{"compound": "VO + Br⁺ + 2e⁻ channel in the electron ionization of gas-phase VOBr", "method": "r2SCAN-D4//ωB97X-D3(BJ)", "remark": "not checked against measurements", "thermochemical reaction threshold ΔE(0 K) [eV]": 15.49}
{"compound": "ionizing electron–molecule collision e + W(NH3) → NH3 + W⁺ + 2e in the gas phase", "method": "PBE0-D3(BJ)//ωB97X-D3(BJ)", "remark": "not checked against measurements", "thermochemical reaction threshold ΔE(0 K) [eV]": 8.58}
{"compound": "the gas-phase dissociative ionization e⁻ + AlHF → AlH⁺ + F + 2 e⁻", "method": "r2SCAN-D4//ωB97X-D3(BJ)", "remark": "not checked against measurements", "thermochemical reaction threshold ΔE(0 K) [eV]": 13.57}
{"compound": "dissociative electron attachment to gas-phase WCl(OH) yielding W(OH)⁻ + Cl", "method": "ωB97M-V//ωB97X-D3(BJ)", "remark": "not checked against measurements; a ground state's spin is unsure", "thermochemical reaction threshold ΔE(0 K) [eV]": 4.09}